According to r²SCAN+rVV10, the (110) surface of Lu2Sn2O7 (space group Fd-3m) (remark: a learned potential puts a cut that couldn't be used 0.45 J/m² lower) has a χ (semilocal DFT) of 2.75 eV and an E_vac − E_VBM (semilocal DFT) of 6.21 eV.